Simulation summary

crystal; space group; system; experimental value; functional; remark; result
BaGeAs (112̄0); P6̄m2, No. 187; 18.3 Å slab; -; r²SCAN+SOC; -; workfunction 3.2 eV
Fe3CoN4; P-43m; -; -; r2SCAN meta-GGA; -; "density 6.291 g cm⁻³; average nearest-neighbor distance 1.818 angstrom; a 4.209 angstrom; average nearest-neighbor distance around Co (CN = 4) 1.849 angstrom; average nearest-neighbor distance around Fe (CN = 4) 1.814 angstrom"
InSbSnS (112̄0); R3m, No. 160; 4.8 Å slab; -; HSE06 hybrid DFT; -; E_vac − E_VBM 5.3 eV
Ag7Al; I4/mmm; -; -; HSE06 hybrid DFT; -; density of electronic states g(E) within roughly 0.2 eV on either side of the Fermi level 0.234 states/eV per atom
AlSb; Pa3̄, No. 205; -; -; GGA-PBEsol; -; calculated gap between the highest occupied and lowest unoccupied levels 0.017 eV
4Ha-TaSe₂; -; niobium atom occupying a tantalum lattice site (site 1 of 3), substituted fraction x = 1/12; -; r2SCAN meta-GGA; doubtful: it includes the strain energy of another functional's geometry; substitution energy -0.2 eV
chalcopyrite MgGeAs₂; -; silver atom occupying a germanium lattice site, substituted fraction x = 1/8; -; r2SCAN meta-GGA; -; "calculated maximum gap around the Fermi energy 0.900 eV; calculated gap between the highest occupied and lowest unoccupied levels 0.000 eV"
alpha-VNaO₃; -; -; -; PBEsol+DMFT; -; "largest lasting magnetic moment of any d shell in the paramagnetic regime 0.051 Bohr magnetons; max. d-shell μ_inst 1.476 Bohr magnetons"
alpha-OsP4; P21/c; Ru substituting for Os, 1 in 6; undoped OsP4 (r, CdP4 type, P21/c): band gap = 0.4 eV (powder, 300 to 500 K, thermal gap, twice the resistivity activation energy, resistivity vs temperature); HSE06 hybrid DFT; -; "calculated maximum gap around the Fermi energy 1.376 eV; calculated gap between the highest occupied and lowest unoccupied levels 1.376 eV"
Al5PSb2As2; P1; Ge substituting for Sb (site 1 of 2), 1 in 6; -; rSCAN; -; "calculated maximum gap around the Fermi energy 0.802 eV; calculated gap between the highest occupied and lowest unoccupied levels 0.000 eV"
Pb₂SrF₆ (001); Immm, No. 71; 12.4 Å slab; -; HSE06 hybrid DFT; -; "average nearest-neighbor distance 2.450 angstrom; geometric slab thickness excluding atomic radii 10.13 angstrom; minimum nearest-neighbour distance 2.402 angstrom"
GaCu₂Ca₂ (100); Immm, No. 71; 6.3 Å slab; -; r2SCAN meta-GGA; -; surface energy γ 0.9 J/m2
HgCa₂Br₆; C2/m, No. 12; neutral bromine interstitial, 27-atom simulation cell; -; r²SCAN+D3(BJ); -; "calculated maximum gap around the Fermi energy 1.339 eV; calculated gap between the highest occupied and lowest unoccupied levels 0.000 eV"
Ni₄Pt₄Fe; I4/mmm, No. 139; -; -; r2SCAN meta-GGA; -; "a 7.863 angstrom; lattice constant c 3.780 angstrom; density 15.22 g cm⁻³; average nearest-neighbor distance 2.522 angstrom; minimum nearest-neighbour distance 2.515 angstrom"
CsPSSe₂ (110); Immm, No. 71; 11.4 Å slab; -; HSE06 hybrid DFT; -; calculated bandgap energy 2.6 eV
GaRhLa; P4/nmm, No. 129; neutral hydrogen in an interstitial position, relative to the pure elements, supercell of 24 atoms; -; HSE06 hybrid DFT; doubtful: it includes the strain energy of another functional's geometry; E_f -0.7 eV
GaPtBa₂; R3m, No. 160; -; -; GGA-PBEsol; -; incompressibility 18 GPa
Al₅Cr₂Hf; C2/m, No. 12; neutral hafnium on the aluminum site (next to 8 Al and 4 Hf), 32-atom simulation cell; -; GGA-PBEsol; -; density of electronic states g(E) within roughly 0.4 eV on either side of the Fermi level 0.676 states/eV per atom
NiCoAs (110); F4̄3m, No. 216; 5.7 Å slab; -; PBEsol+DMFT; -; "largest lasting magnetic moment of any d shell in the paramagnetic regime 0.698 Bohr magnetons; max. d-shell μ_inst 1.487 Bohr magnetons; effective mass enhancement 2.107"
GaV₃C (110); Cmcm, No. 63; 5.7 Å slab; -; r²SCAN+SOC; -; density of electronic states g(E) within roughly 0.2 eV on either side of the Fermi level 0.844 states/eV per atom
β1-AlCu₃; -; palladium atom occupying an aluminum lattice site, dopant: Pd, 12.5%; -; HSE06 hybrid DFT; -; density of electronic states g(E) within roughly 0.4 eV on either side of the Fermi level 0.216 states/eV per atom
HfPdAgIn; F-43m; -; -; MS0; -; density of electronic states g(E) within roughly 0.4 eV on either side of the Fermi level 0.380 states/eV per atom
Cu₂Pt₂La₃Ge₄; Immm, No. 71; neutral lanthanum interstitial, relative to the pure elements, supercell of 33 atoms; -; r²SCAN+SOC; doubtful: it includes the strain energy of another functional's geometry; E_f 2.7 eV
Pt5Zn3; Cmmm; -; -; MACE-MPA-0 (machine-learned potential); -; "shear modulus (VRH average) 64.63 GPa; E_Hill 173.9 GPa; Poisson's ratio (Voigt–Reuss–Hill average) 0.345"
V₃NbTa₄C₈; Pmm2, No. 25; neutral tantalum-site vacancy (site 1 of 3), 32-atom simulation cell; -; r2SCAN meta-GGA; -; density of electronic states g(E) within roughly 0.4 eV on either side of the Fermi level 0.352 states/eV per atom
ZnGd₂O₄; C2/m, No. 12; silver atom occupying a zinc lattice site, substituted fraction x = 1/4; -; SOGGA11; doubtful: it includes the strain energy of another functional's geometry; substitution energy 2.9 eV
Ta2Mo2Si2BC5; Cm; close pair; -; r2SCAN meta-GGA; -; shortest B–B distance 3.131 angstrom
Cu₂Nb (112̄0); P6/mmm, No. 191; 6.4 Å slab; -; optB86b-vdW; doubtful: it includes the strain energy of another functional's geometry; surface energy γ 2.4 J/m2
SC16 GaAs; Pa3̄, No. 205; bromine atom occupying an arsenic lattice site, substituted fraction x = 1/16; -; HSE06 hybrid DFT; doubtful: it includes the strain energy of another functional's geometry; substitution energy 0.8 eV
Al₅GaAs₃Sb₃; Pm, No. 6; neutral antimony-site vacancy (site 2 of 3), 24-atom simulation cell; -; HSE06 hybrid DFT; -; "calculated maximum gap around the Fermi energy 0.202 eV; calculated gap between the highest occupied and lowest unoccupied levels 0.000 eV"
BiY₄As₂Se; P2/m, No. 10; -; -; r2SCAN meta-GGA; -; density of electronic states g(E) within roughly 0.4 eV on either side of the Fermi level 0.265 states/eV per atom
SnSi11; Pm; neutral Si vacancy (site 8 of 11), 24-atom cell; -; HSE06 hybrid DFT; -; calculated gap between the highest occupied and lowest unoccupied levels 0.000 eV